Calculated properties

MoWB4 [R3m, No. 160] by revPBE (remark: doubtful: it includes the strain energy of another functional's geometry) => formation energy from the elements -0.37 eV per atom
HfZr5Au2Ag [Fmm2], (100) surface, 9.2 Å film by SevenNet-0 (machine-learned potential) => surface formation energy 1.34 J m⁻²
skippenite (Bi2Se2Te) [R-3m, No. 166], freestanding sheet, 3-layer by vdW-DF-cx => CBM depth below vacuum 4.95 eV
hcp metallic silver [P63/mmc, No. 194], (0001) slab, thickness t = 7.1 Å by WC => surface formation energy 1.02 J m⁻²; vs experiment: Ag (phase not stated): mean surface energy = 1.12 J/m² (at melting point)
Ga3InSe3S [P3m1, No. 156] by PBE+D3(BJ) => calculated largest Eg near the Fermi energy 0.819 eV, calculated occupied-unoccupied gap 0.819 eV
CdCuF4 [I4/mcm] by PBEsol+U => largest atomic spin magnetic moment 0.762 μB
SnSi3O8 [Pmmm, No. 47] by MACE-MPA-0 (machine-learned potential) => formation energy from the elements -2.39 eV per atom
Al2GaN3 [R3, No. 146], Fe substituting for Ga (site 1 of 2), substitution level 1/8 by PBE => lattice parameter a 5.469 Å, c lattice constant 15.31 Å, ⟨dNN⟩ (dopant site, 4-fold coordination) 1.973 Å, relative change in volume per atom 0.058 %
Zn2Cd2Se3Te [Cm, No. 8], (010) slab, thickness t = 10.5 Å by PBEsol => ionization energy 5.48 eV
β-NaFeO2-type lithium selenoindate by PET-OMAD-S+D3(BJ) (machine-learned potential) => V/N 24.7 A^3/atom
B20 manganese silicide [P213, No. 198], (001) slab, thickness t = 11.2 Å by PBEsol => average nearest-neighbor distance ⟨dNN⟩ 2.299 Å, z_max − z_min of the slab's atomic positions 9.768 Å, shortest interatomic distance 2.262 Å
ZnCdO2 [P3m1, No. 156], N substituting for O (next to 3 Cd and 1 Zn), 12.5% N-doped, at a (0001) biaxial strain of -2.4% (ordered structure's axes) by PBEsol => lattice parameter a 3.292 Å, c lattice constant 5.786 Å, ⟨dNN⟩ (dopant site, 4-fold coordination) 2.085 Å, relative change in volume per atom 0.490 %
4Ha-niobium(IV) selenide, freestanding sheet, number of layers: 1 by PBE+D3(BJ) => DOS within ~0.2 eV of EF 0.884 states/eV per atom
α-cristobalite GeO2 [P41212], (001) surface, 10.8 Å film by PBEsol => CBM depth below vacuum 5.93 eV
chalcopyrite SnMgAs2, (110) slab, thickness t = 8.7 Å by HSE06 => ionization energy 5.59 eV
NbZrO4 [P-4m2], N substituting for O (next to 2 Zr), 1 in 16 by PBE => substitution energy 2.33 eV
PtSnS4 [P2/m, No. 10], freestanding sheet, 4-layer by HSE06@PBE => ionization energy 6.39 eV
ZrSSe [P3m1] by r²SCAN+D3(BJ) => lattice parameter a 3.727 Å, c lattice constant 6.012 Å
IrTiSi2 [Pmc21, No. 26], (010) slab, thickness t = 4.6 Å by optB88-vdW => DOS within ~0.2 eV of EF 0.720 states/eV per atom
Ge2SeTe [Cm, No. 8], (010) slab, thickness t = 4.0 Å by PBEsol => CBM depth below vacuum 4.08 eV
S-phase Al2CuMg, neutral missing Mg atom, relative to the pure elements, supercell of 32 atoms by PBEsol => E_form 1.53 eV
InGaO3 [R32], neutral Ga-on-In antisite, 40-atom cell, from the pure elements by r2SCAN => E_form -0.54 eV
anatase titanium(IV) oxide, (110) slab, thickness t = 6.6 Å by PBEsol+U => CBM depth below vacuum 3.91 eV; vs experiment: TiO2 (anatase, I41/amd): electron affinity = 4.2 eV
TiAl3 (titanium trialuminide) [Cmmm, No. 65], neutral missing Ti atom, Ti-rich limit, 36-atom supercell by PBEsol => E_form 1.76 eV
Li8BC7 [Fmm2, No. 42], dopants close together by LDA => total spin magnetic moment of the cell 2 μB, largest atomic spin magnetic moment 0.183 μB
RuB2-type osmium diboride, Fe substituting for Os, substitution level 1/8 by PBEsol => DOS within ~0.4 eV of EF 0.257 states/eV per atom
Ge3Si3N8 [R3], neutral Ge vacancy, 28-atom cell, from the pure elements by r2SCAN (remark: doubtful: it includes the strain energy of another functional's geometry) => E_form 8.14 eV
InGaAlAs3 [Imm2] by PBEsol => bulk elastic modulus 65 GPa
Al4LiNa3O8 [C2, No. 5] by PBEsol => electron effective mass 0.44 m0
ilmenite-type cadmium metastannate, (0001) slab, thickness t = 10.0 Å by PBE+D3 => ionization energy 6.55 eV
Au3Pt [C2/m, No. 12], (010) slab, thickness t = 4.3 Å by PBEsol => calculated electronic band gap 0.00 eV
MoWS3Se [Cm, No. 8], freestanding sheet, 2-layer by PBE => calculated smallest valence-to-conduction band gap at the same k-point 1.283 eV